Computed values

| Formula | Space group | System | Theory | Remark | Result |
|---|---|---|---|---|---|
| monoclinic MgPb₄Te₂S₂Se | C2/m | - | r2SCAN+rVV10 | - | direction-averaged hole mass mh (harmonic mean) 0.182 m0 |
| monoclinic K₃La₃S₃TeSe₂ | Cm | - | N12 | - | formation enthalpy -1.7 eV/atom |
| tetragonal YTeI | P4/nmm | - | r2SCAN meta-GGA | - | direction-averaged hole mass mh (harmonic mean) 0.396 m0 |
| rhombohedral InB₃P₃Sb | R3m | - | vdW-DF-cx | doubtful: it includes the strain energy of another functional's geometry | formation enthalpy 0.2 eV/atom |
| Ti4Co3Cu | Pmmm | +1.5% shear strain between [100] and [010] | DFT (PBEsol) | - | calculated energy gap 0.0 eV |
| rhombohedral Ta₅Mo₂ | R-3m | - | EAM (force field) | - | softest optical mode frequency at q = 0 (negative if unstable) 97.93 cm^-1 |
| hexagonal SrPtAl | P-62m | - | DFT (PBEsol) | - | mass density 8.085 g/cm^3; mean nearest-neighbour (NN) spacing 2.834 angstrom; a-axis length 7.070 angstrom; c 4.408 angstrom; Sr-site bond length averaged over the 15 nearest neighbours 3.336 angstrom |
| Ba4Mg3ZnGe4 | I-42m | - | SevenNet-l3i5 (machine-learned potential) | - | formation enthalpy -0.5 eV/atom |
| 4H-tin(IV) sulfide | - | under +2.25% shear between [1-100] and [0001] | r2SCAN+D3(BJ) | - | mean nearest-neighbour (NN) spacing 2.566 angstrom; min. Sn–1NN distance 2.565 angstrom; longest Sn–X distance (X = first-shell neighbor) 2.572 angstrom |
| monoclinic ScAu₄ | C2/m | - | DFT (PBEsol) | - | mass density 16.06 g/cm^3; mean nearest-neighbour (NN) spacing 2.863 angstrom; a-axis length 9.239 angstrom; b-axis length 4.026 angstrom; c 6.536 angstrom; lattice parameter β (conventional cell) 134.9 ° |
| 2H-YCuO₂ | P6₃/mmc | [0001] axis strained uniaxially by -0.8% | HSE06 hybrid DFT | - | calculated lowest direct bandgap 4.046 eV; total energy per atom referenced to zero strain 0.697 meV per atom; uniaxial stress (tension positive) -1.813 GPa |
| tetragonal CaZnO₂ | I4₁/amd | - | rigid-ion Morse (force field) | - | softest optical mode frequency at q = 0 (negative if unstable) -151.3 cm^-1 |